Simulation summary

At the AM05 level, orthorhombic Na₂CdHfSe₂Te₂ (Fmm2, #42) (remark: doubtful: it includes the strain energy of another functional's geometry) shows a formation energy of -0.77 eV per atom.